Relaxed structures from a DFT study of interstitial Ag at the perfect 60° dislocation in Si (Fd-3m)

They can include metastable forms and reference structures, such as a clean host or a free molecule. Learned potentials proposed many of the starting structures, and made any amorphous part.

The defect in the dipole's cell (AgSi576, charge +1), relaxed in r2SCAN:
577
Lattice="18.2425 -18.9558 -1.0481 21.6862 18.9558 0.6063 0 0 15.3992" pbc="T T T"
Ag 29.918 -1.435 -0.356
Si 23.807 -0.398 -0.185
Si 25.949 0.451 -0.187
Si 17.615 -2.76 -0.063
Si 19.833 -16.2 0.008
Si 22.116 -15.404 0.021
Si 20.039 -6.721 0.049
Si 22.248 -5.925 0.046
Si 15.468 -3.597 0.005
Si 22.07 -3.561 -0.036
Si 24.268 -2.738 -0.017
Si 15.534 -15.399 0.064
Si 15.657 -13.057 0.134
Si 22.273 -13.037 0.07
Si 24.545 -12.278 0.11
Si 17.859 -12.237 0.087
Si 17.893 -9.882 0.105
Si 24.579 -9.886 0.107
Si 20.101 -9.082 0.08
Si 13.497 -6.834 0.144
Si 26.799 -6.677 0.118
Si 15.637 -5.95 0.085
Si 28.694 -3.466 0.11
Si 11.299 -3.181 0.141
Si 13.54 -9.152 0.174
Si 26.832 -9.095 0.166
Si 29.065 -5.84 0.175
Si 11.34 -9.881 0.342
Si 10.895 -0.932 0.329
Si 31.982 -2.539 0.381
Si 9.129 -6.143 0.481
Si 38.817 -0.423 0.511
Si 32.419 -0.211 0.462
Si 34.658 0.481 0.512
Si 6.915 -6.785 0.603
Si 9.145 -3.858 0.586
Si 35.01 2.797 0.733
Si 4.999 -2.746 0.754
Si 30.796 3.847 0.911
Si 33.027 6.768 0.881
Si 5.444 -0.411 0.967
Si 7.717 0.312 1.036
Si 1.164 0.413 0.972
Si 30.809 6.134 1.005
Si 8.406 2.622 1.132
Si 28.598 9.864 1.14
Si 29.065 0.883 1.176
Si 28.646 3.147 1.336
Si 10.844 3.292 1.34
Si 10.843 5.747 1.294
Si 26.439 6.811 1.334
Si 13.09 9.063 1.313
Si 26.401 9.131 1.305
Si 24.308 13.066 1.348
Si 17.676 5.914 1.432
Si 24.294 5.937 1.394
Si 13.095 6.637 1.358
Si 19.888 6.71 1.43
Si 19.839 9.073 1.4
Si 15.347 9.861 1.374
Si 22.051 9.877 1.375
Si 22.103 12.236 1.394
Si 15.404 12.255 1.373
Si 17.678 13.02 1.413
Si 24.469 15.417 1.417
Si 15.62 2.728 1.494
Si 22.303 2.75 1.54
Si 17.827 3.549 1.514
Si 24.453 3.585 1.476
Si 17.863 15.386 1.465
Si 20.144 16.19 1.476
Si 13.972 -0.456 1.673
Si 20.527 -0.411 1.725
Si 16.109 0.39 1.662
Si 22.703 0.408 1.734
Si 27.162 -0.295 1.763
Si 18.774 -15.397 1.948
Si 18.738 -3.568 1.88
Si 14.371 -2.807 1.925
Si 20.917 -2.759 1.87
Si 16.541 -16.231 1.973
Si 18.935 -13.037 2.003
Si 21.171 -12.239 1.997
Si 21.213 -9.872 2.006
Si 16.795 -9.095 2.036
Si 23.449 -9.086 2.023
Si 16.732 -6.743 2.012
Si 23.4 -6.708 1.985
Si 18.915 -5.927 1.967
Si 25.631 -5.892 2.027
Si 12.362 -3.909 2.045
Si 25.448 -3.512 1.966
Si 27.664 -2.629 2.046
Si 14.585 -12.256 2.069
Si 14.612 -9.921 2.096
Si 27.971 -9.921 2.111
Si 30.227 -6.62 2.144
Si 12.434 -6.191 2.121
Si 32.527 -5.888 2.245
Si 10.237 -9.164 2.305
Si 31.224 0.723 2.268
Si 10.229 -6.864 2.366
Si 32.727 -3.509 2.366
Si 35.054 -2.757 2.368
Si 8.128 -2.951 2.546
Si 35.544 -0.42 2.452
Si 37.808 0.386 2.463
Si 5.868 -5.965 2.551
Si 5.943 -3.638 2.647
Si 33.977 3.627 2.677
Si 10.848 -0.899 2.774
Si 31.771 2.951 2.771
Si 34.064 5.954 2.778
Si 2.205 -0.398 2.898
Si 4.491 0.405 2.937
Si 8.572 -0.669 2.957
Si 4.961 2.743 2.994
Si 29.716 6.828 2.98
Si 29.698 9.131 3.037
Si 7.306 3.465 3.059
Si 7.422 5.857 3.093
Si 27.553 6.039 3.237
Si 9.71 6.599 3.197
Si 11.963 9.901 3.219
Si 25.312 9.931 3.224
Si 12.149 2.627 3.321
Si 14.286 5.88 3.304
Si 16.521 6.693 3.344
Si 23.19 6.728 3.318
Si 16.486 9.073 3.309
Si 23.139 9.082 3.294
Si 18.725 9.86 3.325
Si 18.783 12.227 3.337
Si 25.349 12.258 3.258
Si 21.023 13.029 3.331
Si 25.551 2.796 3.418
Si 14.395 3.497 3.382
Si 21.171 3.56 3.446
Si 27.644 3.71 3.368
Si 21.006 5.918 3.362
Si 21.209 15.388 3.391
Si 23.45 16.22 3.372
Si 12.688 0.308 3.502
Si 18.988 2.751 3.46
Si 17.215 -0.421 3.629
Si 19.377 0.404 3.622
Si 23.907 -0.389 3.683
Si 26.075 0.488 3.692
Si 22.068 -3.558 3.823
Si 17.623 -2.765 3.796
Si 19.837 -16.195 3.862
Si 15.481 -15.427 3.903
Si 22.116 -15.393 3.872
Si 22.276 -13.028 3.92
Si 17.845 -12.25 3.936
Si 20.097 -9.086 3.93
Si 20.039 -6.722 3.897
Si 15.636 -5.955 3.941
Si 22.249 -5.923 3.898
Si 15.479 -3.601 3.851
Si 11.221 -3 3.853
Si 24.269 -2.739 3.859
Si 15.636 -13.074 3.974
Si 24.548 -12.266 3.958
Si 17.887 -9.89 3.955
Si 24.589 -9.874 3.956
Si 26.845 -9.076 4.015
Si 13.51 -6.872 4.049
Si 26.828 -6.652 3.97
Si 29.08 -5.766 4.034
Si 29.066 -3.321 3.974
Si 13.544 -9.182 4.054
Si 11.338 -9.902 4.198
Si 31.505 -2.626 4.199
Si 32.087 -0.297 4.214
Si 9.138 -6.098 4.318
Si 34.429 0.418 4.33
Si 6.925 -6.758 4.444
Si 9.138 -3.799 4.409
Si 38.834 -0.428 4.375
Si 5.025 -2.749 4.621
Si 34.939 2.742 4.567
Si 33.019 6.747 4.739
Si 1.157 0.42 4.821
Si 30.807 3.788 4.776
Si 5.546 -0.423 4.858
Si 30.805 6.086 4.865
Si 7.888 0.29 4.975
Si 8.439 2.627 4.993
Si 28.601 9.89 4.985
Si 10.849 5.75 5.15
Si 26.427 6.851 5.127
Si 26.397 9.162 5.124
Si 10.859 3.3 5.199
Si 24.296 5.942 5.238
Si 13.098 6.639 5.21
Si 13.09 9.064 5.166
Si 15.348 9.86 5.227
Si 22.051 9.877 5.226
Si 22.104 12.237 5.247
Si 15.398 12.251 5.229
Si 24.315 13.061 5.209
Si 15.608 2.728 5.341
Si 28.722 2.977 5.32
Si 24.443 3.589 5.33
Si 17.673 5.911 5.284
Si 19.886 6.708 5.283
Si 19.839 9.073 5.252
Si 17.676 13.017 5.264
Si 17.878 15.381 5.333
Si 24.485 15.416 5.282
Si 20.151 16.187 5.332
Si 22.295 2.756 5.384
Si 17.823 3.544 5.364
Si 13.839 -0.501 5.495
Si 16.003 0.38 5.495
Si 20.54 -0.412 5.557
Si 22.702 0.414 5.551
Si 18.74 -3.572 5.736
Si 20.917 -2.76 5.725
Si 27.243 -0.319 5.679
Si 16.519 -16.231 5.813
Si 18.761 -15.401 5.795
Si 21.169 -12.24 5.848
Si 23.407 -6.705 5.835
Si 18.921 -5.93 5.818
Si 12.287 -3.74 5.807
Si 25.526 -3.509 5.793
Si 14.37 -2.809 5.761
Si 18.929 -13.04 5.852
Si 14.597 -12.275 5.924
Si 21.214 -9.872 5.856
Si 16.799 -9.095 5.887
Si 23.452 -9.085 5.872
Si 16.74 -6.741 5.862
Si 12.385 -6.064 5.937
Si 25.641 -5.89 5.875
Si 27.778 -2.638 5.854
Si 14.628 -9.95 5.955
Si 27.974 -9.914 5.96
Si 30.228 -6.611 5.985
Si 10.24 -9.144 6.146
Si 32.518 -5.867 6.09
Si 32.642 -3.477 6.13
Si 10.22 -6.842 6.205
Si 34.997 -2.752 6.19
Si 31.377 0.657 6.225
Si 35.48 -0.417 6.251
Si 37.768 0.387 6.287
Si 5.887 -5.961 6.407
Si 8.193 -2.951 6.418
Si 29.096 0.876 6.401
Si 5.992 -3.631 6.511
Si 34.007 3.626 6.537
Si 31.821 2.938 6.637
Si 34.077 5.952 6.631
Si 2.187 -0.395 6.731
Si 4.453 0.418 6.747
Si 4.962 2.749 6.836
Si 29.709 6.849 6.816
Si 8.776 -0.727 6.914
Si 7.307 3.482 6.9
Si 7.422 5.868 6.938
Si 29.702 9.149 6.877
Si 9.71 6.608 7.045
Si 27.574 3.889 7.126
Si 27.505 6.171 7.055
Si 23.145 9.083 7.143
Si 11.962 9.909 7.069
Si 25.33 9.907 7.083
Si 25.368 12.244 7.113
Si 12.152 2.596 7.18
Si 14.391 3.487 7.236
Si 14.283 5.872 7.157
Si 21.013 5.917 7.212
Si 16.517 6.689 7.196
Si 23.198 6.731 7.167
Si 16.482 9.069 7.161
Si 18.721 9.857 7.176
Si 18.776 12.225 7.188
Si 21.017 13.025 7.181
Si 21.204 15.384 7.245
Si 23.437 16.223 7.217
Si 18.989 2.751 7.31
Si 25.559 2.794 7.252
Si 21.173 3.558 7.298
Si 17.21 -0.416 7.443
Si 12.752 0.281 7.425
Si 23.815 -0.4 7.515
Si 19.385 0.404 7.45
Si 25.955 0.444 7.505
Si 17.606 -2.76 7.636
Si 19.833 -16.2 7.708
Si 22.117 -15.401 7.721
Si 20.041 -6.723 7.748
Si 22.251 -5.925 7.746
Si 15.462 -3.598 7.705
Si 22.092 -3.56 7.662
Si 24.302 -2.737 7.681
Si 15.491 -15.431 7.765
Si 15.64 -13.08 7.834
Si 22.277 -13.032 7.77
Si 24.55 -12.269 7.81
Si 17.846 -12.249 7.787
Si 17.888 -9.89 7.805
Si 24.592 -9.874 7.806
Si 20.098 -9.085 7.78
Si 13.496 -6.834 7.843
Si 26.838 -6.646 7.819
Si 15.635 -5.95 7.785
Si 29.091 -3.302 7.838
Si 11.299 -3.18 7.84
Si 13.539 -9.151 7.873
Si 26.848 -9.072 7.865
Si 29.092 -5.755 7.884
Si 11.34 -9.88 8.041
Si 10.896 -0.932 8.03
Si 31.539 -2.629 8.056
Si 32.24 -0.324 8.143
Si 9.129 -6.142 8.181
Si 38.812 -0.424 8.21
Si 34.516 0.4 8.215
Si 6.916 -6.786 8.303
Si 9.145 -3.857 8.286
Si 34.959 2.735 8.427
Si 5.006 -2.747 8.453
Si 30.798 3.844 8.594
Si 33.027 6.77 8.578
Si 5.449 -0.412 8.666
Si 7.721 0.312 8.736
Si 1.161 0.413 8.672
Si 30.813 6.128 8.7
Si 29.046 0.909 8.849
Si 8.408 2.622 8.831
Si 28.599 9.864 8.84
Si 28.643 3.159 9.027
Si 10.845 3.293 9.04
Si 10.843 5.747 8.994
Si 26.437 6.816 9.031
Si 13.088 9.064 9.013
Si 26.4 9.134 9.005
Si 24.31 13.063 9.047
Si 17.676 5.914 9.131
Si 24.294 5.938 9.092
Si 13.095 6.638 9.058
Si 19.888 6.71 9.129
Si 19.84 9.072 9.099
Si 15.344 9.866 9.074
Si 22.052 9.875 9.074
Si 22.104 12.233 9.093
Si 15.393 12.262 9.073
Si 17.669 13.023 9.112
Si 24.478 15.415 9.115
Si 15.619 2.728 9.193
Si 22.302 2.751 9.237
Si 17.826 3.549 9.213
Si 24.452 3.586 9.167
Si 17.84 15.391 9.162
Si 20.13 16.189 9.174
Si 13.972 -0.456 9.373
Si 20.525 -0.41 9.421
Si 16.109 0.391 9.361
Si 22.7 0.41 9.426
Si 27.18 -0.292 9.452
Si 18.767 -15.398 9.644
Si 18.733 -3.57 9.571
Si 25.528 -3.498 9.638
Si 14.368 -2.806 9.625
Si 20.91 -2.76 9.553
Si 16.531 -16.235 9.668
Si 18.933 -13.038 9.7
Si 21.171 -12.237 9.695
Si 21.217 -9.87 9.704
Si 16.793 -9.098 9.735
Si 23.454 -9.08 9.72
Si 16.73 -6.745 9.709
Si 23.411 -6.701 9.681
Si 18.912 -5.929 9.663
Si 25.644 -5.882 9.717
Si 12.36 -3.91 9.746
Si 27.775 -2.607 9.697
Si 14.579 -12.262 9.766
Si 14.61 -9.926 9.794
Si 27.974 -9.919 9.809
Si 30.229 -6.617 9.832
Si 12.433 -6.191 9.821
Si 32.519 -5.875 9.947
Si 10.236 -9.164 10.004
Si 32.642 -3.487 9.991
Si 34.999 -2.757 10.049
Si 31.174 0.711 9.962
Si 10.229 -6.864 10.066
Si 35.519 -0.429 10.132
Si 8.13 -2.951 10.246
Si 37.788 0.383 10.152
Si 5.869 -5.965 10.251
Si 5.946 -3.639 10.348
Si 33.965 3.616 10.368
Si 10.849 -0.9 10.475
Si 31.763 2.933 10.454
Si 34.059 5.946 10.473
Si 2.21 -0.399 10.592
Si 4.494 0.406 10.633
Si 8.573 -0.669 10.657
Si 4.964 2.744 10.691
Si 29.717 6.824 10.675
Si 29.699 9.128 10.737
Si 7.307 3.466 10.758
Si 7.423 5.858 10.791
Si 27.55 6.051 10.938
Si 9.711 6.601 10.895
Si 11.962 9.905 10.919
Si 25.312 9.931 10.926
Si 12.15 2.627 11.021
Si 27.635 3.724 11.048
Si 14.287 5.88 11.004
Si 16.521 6.694 11.043
Si 23.19 6.727 11.016
Si 16.485 9.074 11.006
Si 23.139 9.081 10.993
Si 18.725 9.859 11.023
Si 18.781 12.227 11.031
Si 25.35 12.258 10.959
Si 21.023 13.027 11.027
Si 25.546 2.801 11.112
Si 14.395 3.497 11.082
Si 21.17 3.56 11.144
Si 21.006 5.918 11.061
Si 21.217 15.386 11.077
Si 23.456 16.219 11.064
Si 12.689 0.308 11.202
Si 18.988 2.75 11.159
Si 17.214 -0.422 11.328
Si 19.376 0.404 11.319
Si 23.901 -0.386 11.373
Si 26.069 0.493 11.368
Si 15.479 -3.602 11.549
Si 22.06 -3.56 11.495
Si 17.623 -2.765 11.491
Si 24.259 -2.739 11.5
Si 19.838 -16.195 11.555
Si 15.479 -15.427 11.6
Si 22.117 -15.393 11.567
Si 22.277 -13.027 11.617
Si 17.844 -12.251 11.634
Si 20.096 -9.087 11.626
Si 20.037 -6.723 11.592
Si 15.635 -5.956 11.64
Si 22.246 -5.925 11.589
Si 11.221 -3 11.555
Si 15.635 -13.074 11.671
Si 24.549 -12.266 11.656
Si 17.885 -9.891 11.652
Si 24.589 -9.874 11.653
Si 26.845 -9.076 11.713
Si 13.509 -6.874 11.748
Si 26.827 -6.652 11.664
Si 29.08 -5.765 11.724
Si 29.059 -3.319 11.687
Si 13.543 -9.184 11.752
Si 11.336 -9.905 11.896
Si 31.513 -2.626 11.909
Si 32.086 -0.293 11.9
Si 9.137 -6.098 12.018
Si 34.431 0.417 12.021
Si 6.925 -6.759 12.145
Si 9.138 -3.799 12.111
Si 38.839 -0.429 12.054
Si 5.024 -2.748 12.32
Si 34.936 2.741 12.259
Si 33.017 6.743 12.435
Si 1.16 0.42 12.511
Si 30.817 3.779 12.465
Si 5.547 -0.423 12.557
Si 30.803 6.083 12.565
Si 7.888 0.29 12.674
Si 8.439 2.627 12.692
Si 28.601 9.888 12.684
Si 10.849 5.751 12.848
Si 26.426 6.851 12.831
Si 26.397 9.164 12.828
Si 10.859 3.3 12.899
Si 24.294 5.944 12.938
Si 13.099 6.638 12.909
Si 13.092 9.063 12.861
Si 15.348 9.861 12.924
Si 22.051 9.877 12.926
Si 22.104 12.237 12.945
Si 15.401 12.254 12.92
Si 24.314 13.062 12.908
Si 15.609 2.727 13.041
Si 28.719 3.015 13.003
Si 24.441 3.59 13.026
Si 17.673 5.911 12.982
Si 19.886 6.708 12.983
Si 19.839 9.072 12.95
Si 17.679 13.016 12.96
Si 17.888 15.38 12.988
Si 24.484 15.416 12.979
Si 20.159 16.186 13.01
Si 22.294 2.756 13.083
Si 17.823 3.543 13.064
Si 13.84 -0.502 13.196
Si 16.005 0.379 13.196
Si 22.701 0.414 13.247
Si 20.538 -0.412 13.255
Si 18.743 -3.572 13.429
Si 20.921 -2.76 13.411
Si 27.21 -0.311 13.367
Si 16.529 -16.226 13.505
Si 18.768 -15.4 13.49
Si 18.931 -13.04 13.549
Si 21.169 -12.243 13.545
Si 23.392 -6.716 13.53
Si 18.922 -5.93 13.515
Si 12.29 -3.741 13.508
Si 25.411 -3.53 13.454
Si 14.373 -2.81 13.462
Si 27.624 -2.673 13.484
Si 14.599 -12.274 13.622
Si 21.209 -9.876 13.553
Si 16.799 -9.095 13.585
Si 23.445 -9.093 13.569
Si 16.74 -6.741 13.56
Si 12.386 -6.066 13.637
Si 25.622 -5.905 13.563
Si 14.628 -9.949 13.654
Si 27.973 -9.914 13.658
Si 30.235 -6.613 13.667
Si 10.24 -9.147 13.845
Si 32.534 -5.873 13.792
Si 32.749 -3.486 13.777
Si 10.22 -6.844 13.905
Si 35.072 -2.753 13.866
Si 35.517 -0.409 13.929
Si 31.412 0.674 13.917
Si 37.795 0.39 13.975
Si 5.885 -5.96 14.106
Si 8.19 -2.951 14.119
Si 29.082 0.904 14.095
Si 5.988 -3.63 14.211
Si 34.015 3.628 14.235
Si 31.817 2.965 14.35
Si 34.075 5.955 14.33
Si 2.184 -0.394 14.426
Si 4.451 0.417 14.445
Si 4.96 2.749 14.534
Si 29.709 6.845 14.516
Si 8.774 -0.727 14.614
Si 7.306 3.481 14.599
Si 7.421 5.868 14.636
Si 29.701 9.147 14.576
Si 9.71 6.607 14.744
Si 27.573 3.877 14.836
Si 27.506 6.165 14.756
Si 23.144 9.084 14.844
Si 11.966 9.906 14.767
Si 25.329 9.908 14.785
Si 25.367 12.245 14.814
Si 12.152 2.595 14.879
Si 14.392 3.486 14.936
Si 14.283 5.872 14.856
Si 21.013 5.917 14.912
Si 16.517 6.689 14.894
Si 23.198 6.731 14.868
Si 16.483 9.069 14.857
Si 18.722 9.857 14.874
Si 18.78 12.224 14.884
Si 21.018 13.025 14.879
Si 21.2 15.385 14.935
Si 23.434 16.224 14.912
Si 18.991 2.75 15.01
Si 25.55 2.797 14.953
Si 21.175 3.557 14.999
Si 17.212 -0.418 15.143
Si 12.752 0.281 15.124
Si 19.387 0.402 15.151
